Computed values

La-doped wurtzite Al0.75Sc0.25N with La on 4.17% of cation sites, stress-free, one quasi-random Al34Sc12La2N48 cell by r2SCAN meta-GGA (remark: the same calculation in HSE06 missed its lab check) → calculated band gap (counting any defect levels) 3.40 eV
the reaction Ir(C2H5)(CO)3* → Ir(C2H4)(CO)3* + H* on Ir(111) by r2SCAN+rVV10//rev-vdW-DF2 (remark: the same calculation in rev-vdW-DF2 missed its lab check; a ligand is bound by another atom than usual; only an estimate, as no saddle converged; further bonds break past the saddle) → barrier height from the adsorbed reactant to the transition state 0.35 eV